FeTa2Se4 in C2/m, #12 by DFT-r2SCAN → ⟨μ_spin(Fe)⟩ including induced moments 3.76 μB
Cd2CoF6 in P42/mnm by r2SCAN+U → ⟨μ_spin(Co)⟩ including induced moments 3 μB
VNi in Pmma, #51 by DFT-r2SCAN → ⟨μ_spin(V)⟩ including induced moments 1.09 μB
Sc2MnSi2 in C2/m, #12 by DFT-r2SCAN → ⟨μ_spin(Mn)⟩ including induced moments 2.71 μB
Tl2NiHfO6 in R3 by r2SCAN+U → ⟨μ_spin(Ni)⟩ including induced moments 2 μB
CsGdCl4 in P-1, #2 by r2SCAN+rVV10 → ⟨μ_spin(Gd)⟩ including induced moments 7 μB
filled skutterudite LaFe4As12 in Im-3, #204 by DFT-r2SCAN → ⟨μ_spin(Fe)⟩ including induced moments 0.24 μB
Zn3MnF8 in Cm, #8 by r2SCAN+U → ⟨μ_spin(Mn)⟩ including induced moments 5 μB